Task: estimate the r2SCAN result for the (001) surface of Ba3LaB24 in P4/mmm (ending in B over 4 B, B and La).
Answer: work function Φ 3.22 eV